DFT results

Within r2SCAN+rVV10, neptunium-237 Mössbauer spectra of Na2CeNpSe4 [P2/m, #10] is found to have an isomeric shift of Np referred to NpAl2 of 23 mm/s.

Neptunium-237 Mössbauer spectra of SrPtNpO6 [P-31c, #163] was studied in DFT (r2SCAN), where its isomeric shift of Np referred to NpAl2 equals -59 mm/s.

Within DFT (r2SCAN), neptunium-237 Mössbauer spectra of Na3Sc2NpS6 [C2/m, #12] is found to have an isomeric shift of Np referred to NpAl2 of 18 mm/s.

Within r2SCAN+rVV10, neptunium-237 Mössbauer spectra of Cs4UNp3Se8 [R-3m, #166] is found to have an isomeric shift of Np referred to NpAl2 of 25 mm/s.

Within r2SCAN+rVV10, the 237Np Mössbauer spectrum of Na3Y3NpTe8 [R-3m] is found to have an isomeric shift of Np referred to NpAl2 of 8 mm/s.

Within DFT (r2SCAN), neptunium-237 Mössbauer spectra of SrGaNpO6 [P-31c, #163] is found to have an isomeric shift of Np referred to NpAl2 of -81 mm/s, a quadrupolar coupling constant at the Np nucleus of 29.69 mm/s, a Vzz at the Np nucleus of 15.2 ×10²¹ V/m² and an EFG asymmetry parameter η at the Np site of 0.00.

Neptunium-237 Mössbauer spectra of Sr2AcNpN4 [P2/m, #10] was studied in DFT (r2SCAN), where its isomeric shift of Np referred to NpAl2 equals -25 mm/s.

Within DFT (r2SCAN), neptunium-237 Mössbauer spectra of Cd2PaNpO8 [Cmmm, #65] is found to have an isomeric shift of Np referred to NpAl2 of -78 mm/s, a quadrupolar coupling constant at the Np nucleus of -163.01 mm/s, a Vzz at the Np nucleus of -83.3 ×10²¹ V/m² and an EFG asymmetry parameter η at the Np site of 0.02.

Within DFT (r2SCAN), neptunium-237 Mössbauer spectra of CaPtNpO6 [P-31c, #163] is found to have an isomeric shift of Np referred to NpAl2 of -59 mm/s.

Within DFT (r2SCAN), neptunium-237 Mössbauer spectra of Na3CrNp2S6 [C2/m, #12] is found to have an isomeric shift of Np referred to NpAl2 of 18 mm/s.

The 237Np Mössbauer spectrum of Rb2SrNpTe4 [P2/m] was studied in r2SCAN+rVV10, where its isomeric shift of Np referred to NpAl2 equals 6 mm/s.

Within DFT (r2SCAN), neptunium-237 Mössbauer spectra of Ca2ScNpN4 [P2/m, #10] is found to have an isomeric shift of Np referred to NpAl2 of -33 mm/s.